When Y₂OTe₂ (space group P-6m2) is calculated with MACE-MPA-0 (machine-learned potential), the C44 is 3.44 GPa, the VRH Poisson's ratio is 0.440, the longitudinal wave speed c_L in a polycrystal is 3.299 km s⁻¹, the transverse acoustic velocity v_T in polycrystalline form is 1.077 km s⁻¹ and the Debye temperature from elastic constants is 120.5 K.